Computed values

When Al$_{5}$As$_{3}$Se$_{3}$ (Pmm2) is calculated with rSCAN (remark: doubtful: it includes the strain energy of another functional's geometry), the energy of formation is -0.81 eV/atom. When GeO2 (hexagonal, P3121) is measured, the formation enthalpy is -132.2 kcal/mol (298 K). We ran LDA on germanium(IV) oxide (Fm-3m) and found that its energy of formation is -1.34 eV/atom. When V10InGa (C2/m) is calculated with GGA-PBEsol, the energy of formation is -0.03 eV/atom. When intermetallic BaCdSn (Imm2) is calculated with rev-vdW-DF2, the energy of formation is -0.53 eV/atom. We ran r²SCAN+rVV10 on NiCuZnAl (F-43m) and found that its energy of formation is -0.33 eV/atom. When Ag2Ga3Al3 (R32) is calculated with HSE, the energy of formation is 0.09 eV/atom. When Mg$_{5}$S$_{4}$Te (I-4m2) is calculated with PBEsol+D3, the energy of formation is -1.34 eV/atom. We ran r²SCAN+rVV10 on intermetallic ScRhPdCd (F-43m) and found that its energy of formation is -0.73 eV/atom.